Simulation summary

At the PBEsol level, tetragonal MgTaZn (P4/nmm) shows a volume of 17 Å³/atom.
According to PBEsol, tetragonal V4MoC4 (I4/m) (remark: without LO-TO splitting) has a highest zone-center phonon of 740 cm-1.